At the DFT-HSE06 level, Au(i) in diamond cubic silicon [Fd-3m] (charge 0, spin 1/2, about Td symmetry, nucleus: Si with 4 Si at 2.36 Å, 7.08 Å from the atom with the most spin, mean of 4 alike) (remark: this charge is never the stable one; probably depends on the cell's size; rough, as it's sensitive to the k-mesh; the isotropic part lacks core polarization) shows a ²⁹Si isotropic hyperfine coupling constant of -4.66 MHz and a silicon-29 dipolar hyperfine coupling constant (A∥ − A_iso)/2 of -0.02 MHz.